Computed values

Formula  Space group  Case  Functional  Remark  Result  lab value
SrPbHf₂O₆  #51  ordered, space group Pmma, 67% unlike pairs  r2SCAN  doubtful  energy at which optical absorption first reaches 10 per micrometre 4.487 eV  -
Sr₂OTe  #129  external pressure of 4 GPa  evGW0@r2SCAN  -  energy at which optical absorption first reaches 10 per micrometre 4.393 eV; reflectivity at 589 nm 14.14 %; index of refraction at 589 nm 2.205; optical extinction coefficient at a wavelength of 589 nm 0.000; index of refraction at 193 nm 2.448; optical extinction coefficient at a wavelength of 193 nm 1.347  -
Ca2HfGeO6  I4/m  -  r2SCAN  -  energy at which optical absorption first reaches 10 per micrometre 6.051 eV; reflectivity at 589 nm 11.38 %; index of refraction at 589 nm 2.018; optical extinction coefficient at a wavelength of 589 nm 0.000  -
BeMnS2  I-42d  -  PBEsol  -  energy at which optical absorption first reaches 10 per micrometre 1.893 eV; reflectivity at 589 nm 35.76 %; index of refraction at 589 nm 3.622; optical extinction coefficient at a wavelength of 589 nm 1.091; index of refraction at 193 nm 2.332; optical extinction coefficient at a wavelength of 193 nm 1.119  -
BaNiCl₆  #166  external pressure of 1 GPa  r2SCAN  -  energy at which optical absorption first reaches 10 per micrometre 0.957 eV; reflectivity at 589 nm 20.05 %; index of refraction at 589 nm 1.635; optical extinction coefficient at a wavelength of 589 nm 1.112; index of refraction at 193 nm 1.939; optical extinction coefficient at a wavelength of 193 nm 0.049  -
Ti2Cl3Br3  Amm2  +3% biaxial strain in the (010) plane, other dimensions held  r2SCAN+D3(BJ)  -  energy at which optical absorption first reaches 10 per micrometre 1.293 eV; reflectivity at 589 nm 12.13 %; index of refraction at 589 nm 2.016; optical extinction coefficient at a wavelength of 589 nm 0.285; index of refraction at 193 nm 1.517; optical extinction coefficient at a wavelength of 193 nm 0.992  -
HfTi₃O₈  #89  -  HSE06  -  energy at which optical absorption first reaches 10 per micrometre 4.158 eV; reflectivity at 589 nm 16.67 %; index of refraction at 589 nm 2.380; optical extinction coefficient at a wavelength of 589 nm 0.000; index of refraction at 193 nm 2.776; optical extinction coefficient at a wavelength of 193 nm 1.358  -
zinc(II) oxide  #156  -  HSE06  -  energy at which optical absorption first reaches 10 per micrometre 3.085 eV; reflectivity at 589 nm 11.90 %; index of refraction at 589 nm 2.053; optical extinction coefficient at a wavelength of 589 nm 0.000; index of refraction at 193 nm 1.887; optical extinction coefficient at a wavelength of 193 nm 0.331  ZnO (zincite, P63mc): refractive index = 2.013 (at 589 nm)